Computed values

- clean Ru(0001) surface, reaction RuO4 → RuO3* + O* at a full inhibitor layer of ethanethiol (bound by EtSH → C2H5S* + ½ H2; 6.3 per nm²), 1.57 nm² cell, gas at 10 Pa: transition-state theory on r²SCAN+rVV10 (remark: not checked against measurements; each molecule is taken to wait as the bound ion; from a constrained structure, not a true saddle; the adsorbed precursor is ionized, so this holds only at about one per cell; the inhibitors move aside, over an unknown barrier; the rate leaves out the wait in a deeper state, so may be far too fast; the top may be a constrained point on the way into the layer; with estimated vibrations) log10(r_net / s⁻¹) per site at 150 °C, competing reactions neglected -0.2, log10(r_net / s⁻¹) per site at 250 °C, competing reactions neglected 2.0, log10(r_net / s⁻¹) per site at 350 °C, competing reactions neglected 3.1
- diamond-cubic Ge, Ga(Ge) center, charge -1, no free-carrier scattering: r²SCAN + T-matrix and Boltzmann transport (remark: this method missed its lab check on dopants that give free carriers) phonon thermal conductivity at 300 K and a defect density of 1 × 10¹⁷ cm⁻³ 60.4 W/(m K), phononic thermal conductivity at 300 K with 1 × 10¹⁸ defects per cubic centimeter 60.3 W/(m K), phonon thermal conductivity at 300 K and a defect density of 1 × 10¹⁹ cm⁻³ 60.0 W/(m K), lattice thermal conductivity at 300 K for a defect concentration of 1 × 10²⁰ cm⁻³ 57.0 W/(m K), phonon thermal conductivity at 300 K and a defect density of 1 × 10²¹ cm⁻³ 43.3 W/(m K)
- α-quartz SiO2(0001) surface with 9.7 F atoms/nm², etch step (*O)SiF3 + HF(g) + HF(g) → *OH + HF(g) + SiF4(g) (HF breaking the last Si-O back bond, with a second HF as the proton's relay; once the site has reacted with 1 HF), 1.44 nm² cell: RPBE//r²SCAN+rVV10 (remark: not checked against measurements) net energy change from isolated reactants to isolated products -0.73 eV, reaction energy from separated reactants to adsorbed products -0.57 eV, energy to remove the two co-adsorbed product molecules to the gas phase -0.15 eV
- Si32P4O74 supercell representing PSG with Si/P = 8, one He atom, at one cell's bottleneck, in a ring of 9 Si, 1 P and 10 O atoms, centred 2.21 Å from the nearest atom of the undisturbed glass, closest contact He to O 2.41 Å: PBE0-D3(BJ) on r²SCAN+rVV10 geometries (remark: not checked against measurements; the glass is a bond-switching model) Ea for permeation (highest transition state on the easiest route through the glass vs. the free gas) 0.18 eV, percolation barrier for diffusion through the glass, measured from the deepest site 0.23 eV
- antipolar Pbca phase of HfO2 with 6.25% of the cations replaced by La, another 6.25% by Y and 3.12% of the O atoms removed for charge compensation, stress-free, one quasi-random Hf28La2Y2O62 cell: r²SCAN+rVV10 (remark: not checked against measurements) shortest pseudocubic lattice parameter 5.048 angstrom, length of the middle pseudocubic axis 5.130 angstrom, longest pseudocubic lattice constant 5.266 angstrom
- gas-phase reaction AlF3(PH3) → AlF3 + PH3: a collision-limit estimate on CCSD(T)//PBE0-D3(BJ) (remark: not checked against measurements) maximum possible log10 k∞ at 200 °C, k∞ in s⁻¹ 8.2, maximum possible log10 k∞ at 300 °C, k∞ in s⁻¹ 9.7, maximum possible log10 k∞ at 400 °C, k∞ in s⁻¹ 10.7
- amorphous 1:1:4 indium-gallium-zinc oxide, Zn atom (bonded to 5 O; to 6 O without the defect; 2.62 Å from the defect) at an O vacancy holding one H (charge -1; as H on metal; the missing O was bonded to 1 In and 3 Zn; nearest metals Ga at 1.5 Å, In at 1.8 Å, Zn at 2.5 Å, Zn at 2.6 Å and Zn at 3.3 Å): DFT (r2SCAN) (remark: not checked against measurements; a learned potential made the glass; metals trap two of the electrons, and in HSE06 such forms are almost never as stable as charge +1; without the cell's charged background, about 0.2 eV higher per unit of positive charge; with the core hole its sign may differ) initial-state ΔBE(Zn 1s) vs. the Zn mean in the defect-free film -0.15 eV, initial-state Zn 1s core-level binding energy shift relative to the same atom in the defect-free structure -0.15 eV
- pair of neutral F and V atoms in vacuum, lowest electronic state found: scalar-relativistic r²SCAN highest occupied one-electron energy level at an internuclear separation of 1.5 Å -3.68 eV
- Ge2InLa2 (P4/mbm, tetragonal), r2SCAN structure: DFT-PBEsol ballistic-limit conductance per cross-sectional area, current crossing the (001) plane 0.407 ×10¹⁵ S/m², ballistic-limit conductance per cross-sectional area, current crossing the (100) plane 0.266 ×10¹⁵ S/m², ballistic-limit conductance per cross-sectional area, current crossing the (110) plane 0.261 ×10¹⁵ S/m², ballistic-limit conductance per cross-sectional area, current crossing the (101) plane 0.390 ×10¹⁵ S/m², ballistic-limit conductance per cross-sectional area, current crossing the (111) plane 0.372 ×10¹⁵ S/m²
- isolated Sb atom on unsupported graphene with a divacancy whose rim has 4 C sites occupied by N: RPBE on r²SCAN+rVV10 geometries (remark: not checked against measurements) energy barrier for passing through the monolayer from the landing site 3.30 eV
- polar orthorhombic (Pca21) HfO2 with N on 9.38% of the anion sites and compensating vacancies on 4.69% of the O sites, stress-free, Hf32O55N6 cell, single domain, axis 1 the long one and 3 along the polarization as counted from fluorite: DFT (LDA) (remark: not checked against measurements) d33 0.2 pm/V, d31 0.7 pm/V, d32 -2.1 pm/V, d15 1.7 pm/V, d24 11.0 pm/V, d33,f piezo coefficient of a clamped thin film (c-axis direction) -0.31 pm/V
- gaseous Y(OAc)3: PBE0-D3(BJ) interatomic distance between the central yttrium atom and the oxygen atom of the ligand 2.282 angstrom, IAO atomic charge at the Y centre 1.58 e, q_Bader(Y), central atom 2.32 e
- Sr3Ti2O7 in the Ruddlesden-Popper structure with 1 substitutional Pb on the Sr sublattice per 2-formula-unit cell, stress-free, space group P1, the ideal Ruddlesden-Popper cell's axes a ≤ b: r²SCAN+rVV10 (remark: not checked against measurements; includes local shifts around the defects) avg. Ti polar shift ∥ a 0.004 angstrom, mean Ti polar displacement along the b axis 0.042 angstrom, c component of the average Ti polar displacement 0.006 angstrom
- amorphous indium zinc oxide with an atomic In:Zn ratio of 2:1, In atom (neighbours O at 2.12, 2.15, 2.19, 2.20 and 2.25 Å; nearest metal In at 3.17 Å; 4.87 Å from the defect) at an O vacancy (charge +1; the missing O was bonded to 3 In; nearest metals In at 1.9 Å, In at 2.1 Å, In at 2.2 Å, Zn at 3.5 Å and Zn at 3.6 Å): LAK on r²SCAN geometries (remark: not checked against measurements; a learned potential made the glass; the structure isn't a minimum in HSE06; it may ionize in a larger cell; the isotropic part lacks core polarization; this form is never the stable one in HSE06) isotropic hyperfine parameter a for In-115 74.9 MHz, smallest-magnitude principal value of the ¹¹⁵In hyperfine tensor 73.0 MHz, ¹¹⁵In hyperfine coupling tensor principal component (intermediate in magnitude) 73.4 MHz, principal ¹¹⁵In hyperfine coupling constant of greatest magnitude 78.4 MHz
- bulk crystalline Ga2O3 (C2/m), etch reaction 1/2 Ga2O3(s) + 3 HCl(g) + NH3(g) → GaCl3(NH3)(g) + 1.5 H2O(g): RPBE//r²SCAN+rVV10 (remark: only r2SCAN+rVV10 has a lab check's verdict) overall reaction energy per atom removed -2.05 eV
- AlN in the wurtzite structure, (0001) film at +2% biaxial strain: r²SCAN+rVV10 volume per cation 21.33 Å^3, c-to-a ratio 1.552, mean dimensionless internal parameter, u 0.3872, average biaxial film stress σf (compressive negative) 9.0 GPa